Computed values

formula  space group  system  functional  remark  result
ordered Mg$_{0.75}$Zn$_{0.25}$O  P-43m, #215  magnesium-site aluminum ($\mathrm{Al_{Mg}}$)  DD-RSH-CAM  further charges may be stable  (+1/0) charge transition level above the VBM 6.37 eV; (+1/0) charge transition level below the CBM 0.12 eV
Cu$_{2}$CdGeSe$_{2}$S$_{2}$  C2, #5  copper-site cobalt ($\mathrm{Co_{Cu}}$)  r²SCAN with HSE06 band edges  further charges may be stable  (+1/0) charge transition level above the VBM 0.90 eV; (+1/0) charge transition level below the CBM 0.30 eV
Sr$_{2}$In$_{2}$O$_{5}$  C2/m, #12  native strontium interstitial ($\mathrm{Sr_{i}}$)  HSE  further charges may be stable  (+2/+1) charge transition level above the VBM 2.94 eV; (+2/+1) charge transition level below the CBM 0.09 eV; (+1/0) charge transition level above the VBM 3.01 eV; (+1/0) charge transition level below the CBM 0.02 eV
AgCuGa$_{2}$O$_{4}$  P-6m2, #187  oxygen vacancy ($\mathrm{V_{O}}$), 2g site at (0, 0, 0.18)  DD-RSH-CAM  further charges may be stable  (+2/+1) charge transition level above the VBM 0.41 eV; (+2/+1) charge transition level below the CBM 1.87 eV; (+1/0) charge transition level above the VBM 0.98 eV; (+1/0) charge transition level below the CBM 1.30 eV
alpha-neodymium metaborate  -  neodymium-site zirconium ($\mathrm{Zr_{Nd}}$)  HSE  4f levels left out  (+1/0) charge transition level above the VBM 4.53 eV; (+1/0) charge transition level below the CBM 2.85 eV; (-2/-3) charge transition level above the VBM 7.10 eV; (-2/-3) charge transition level below the CBM 0.29 eV
CdZnSe2  P3m1  Li on Zn's site  DD-RSH-CAM  -  (0/-1) charge transition level above the VBM 0.11 eV; (0/-1) charge transition level below the CBM 2.20 eV
α-SnO  P4/nmm  N on O's site next to a vacancy of O  HSE  -  (+1/-1) charge transition level above the VBM 0.51 eV; (+1/-1) charge transition level below the CBM 0.11 eV
Cs3Pr2PmS6  C2/m  F on S's site, site 4i at 0.23 0 0.69  HSE  4f levels left out  (+1/0) charge transition level above the VBM 2.96 eV; (+1/0) charge transition level below the CBM 0.04 eV
olivine-type Mg$_{2}$SiSe$_{4}$  -  silicon-site aluminum ($\mathrm{Al_{Si}}$)  r²SCAN with HSE06 band edges  further charges may be stable  (0/-1) charge transition level above the VBM 0.48 eV; (0/-1) charge transition level below the CBM 2.58 eV
wolframite InTaO4  P2/c  In on Ta's site  HSE  -  (0/-1) charge transition level above the VBM 1.19 eV; (0/-1) charge transition level below the CBM 4.11 eV; (-1/-2) charge transition level above the VBM 1.46 eV; (-1/-2) charge transition level below the CBM 3.84 eV
wurtzite gallium(III) nitride  -  complex of gallium-site aluminum and gallium-site calcium ($\mathrm{Al_{Ga}}$–$\mathrm{Ca_{Ga}}$)  r²SCAN  -  (0/-1) charge transition level above the VBM 0.15 eV
Sc2WO6  P42/mnm  interstitial O  HSE  further charges may be stable  (0/-2) charge transition level above the VBM 2.18 eV; (0/-2) charge transition level below the CBM 1.75 eV
monoclinic zirconium dioxide  P2$_{1}$/c, #14  complex of zirconium-site magnesium and zirconium-site yttrium ($\mathrm{Mg_{Zr}}$–$\mathrm{Y_{Zr}}$)  HSE  the host may rearrange around Mg_Zr–Y_Zr(+1)  (+1/0) charge transition level above the VBM 0.71 eV; (+1/0) charge transition level below the CBM 4.50 eV
YZnAsO  P4/nmm, #129  zinc-site chromium ($\mathrm{Cr_{Zn}}$)  HSE  -  (0/-1) charge transition level above the VBM 0.69 eV; (0/-1) charge transition level below the CBM 1.10 eV
HfZrO4  Pc  Al on Zr's site next to Ti on Hf's site, an ordered alloy  r²SCAN  the host may rearrange around Al_Zr–Ti_Hf(+1)  (+1/0) charge transition level above the VBM -0.03 eV
Ag2MgSnSe4  I-4  Sn vacancy  HSE  -  (+2/+1) charge transition level above the VBM 0.47 eV; (+2/+1) charge transition level below the CBM 0.84 eV